Calculated properties

Formula  System  Method  Remark  Result
In-Ga-O in the amorphous phase (In:Ga at. ratio 3:1)  random O atom, pristine  r²SCAN with half a core hole  such values missed their lab check; a learned potential made the glass  O K-edge absorption centroid (528–548 eV, 1 eV broadening, calibrated to the measured ZnO peak, maximum over 64 sites) 539.24 eV; O K-edge NEXAFS centroid variability between sites (1 SD, n = 64) 0.30 eV; O K-edge XAS centroid (528–548 eV, 1 eV broadening, calibrated to the measured ZnO peak), averaged over the 12 sites bonded to 2 In and 1 Ga 538.64 eV; O K-edge XAS centroid (528–548 eV, 1 eV broadening, calibrated to the measured ZnO peak), averaged over the 6 sites bonded to 2 In and 2 Ga 538.79 eV; O K-edge XAS centroid (528–548 eV, 1 eV broadening, calibrated to the measured ZnO peak, averaged over the 11 O sites bonded to 3 In) 538.34 eV; O K-edge XAS centroid (528–548 eV, 1 eV broadening, calibrated to the measured ZnO peak), averaged over the 16 sites bonded to 3 In and 1 Ga 538.64 eV
amorphous phase of In-Ga-Zn-O with 4:2:3 cation stoichiometry  random O atom, pristine  r²SCAN with half a core hole  such values missed their lab check; a learned potential made the glass  O K-edge absorption centroid (528–548 eV, 1 eV broadening, calibrated to the measured ZnO peak, minimum over 48 sites) 538.33 eV; O K-edge absorption centroid (528–548 eV, 1 eV broadening, calibrated to the measured ZnO peak, maximum over 48 sites) 539.45 eV; O K-edge NEXAFS centroid variability between sites (1 SD, n = 48) 0.30 eV; O K-edge XAS centroid (528–548 eV, 1 eV broadening, calibrated to the measured ZnO peak), averaged over the 4 sites bonded to 2 In and 1 Ga 538.70 eV; O K-edge XAS centroid (528–548 eV, 1 eV broadening, calibrated to the measured ZnO peak), averaged over the 4 sites bonded to 2 In and 1 Zn 538.62 eV
In-Zn-O in the amorphous phase (In:Zn at. ratio 1:3)  hydroxyl's O at interstitial H (charge +1)  r²SCAN with half a core hole  such values missed their lab check; a learned potential made the glass; some sites include a lasting rearrangement of the glass  O K-edge XAS centroid (528–548 eV, 1 eV broadening, calibrated to the measured ZnO peak), averaged over the 6 sites bonded to 2 In and 1 Zn 539.94 eV; O K-edge XAS centroid (528–548 eV, 1 eV broadening, calibrated to the measured ZnO peak), averaged over the 4 sites bonded to 1 In and 1 Zn 540.08 eV; O K-edge XAS centroid (528–548 eV, 1 eV broadening, calibrated to the measured ZnO peak), averaged over the 8 sites bonded to 1 In and 2 Zn 539.93 eV; O K-edge XAS centroid (528–548 eV, 1 eV broadening, calibrated to the measured ZnO peak, averaged over the 12 O sites bonded to 3 Zn) 540.17 eV; average defect-induced shift in the oxygen K-edge absorption onset over 31 sites, each referenced to the same atom without the defect 1.95 eV; change in onset energy of an atom's O K-edge absorption on introducing the defect, lowest of 31 sites 1.06 eV